Within MVS, Co3C [R-3c] is found to have a density of states within about 0.2 eV of the Fermi level of 1.018 states/eV per atom, a spin polarisation near the Fermi level of -78.39 % and a largest spin moment on one atom of 1.406 μB.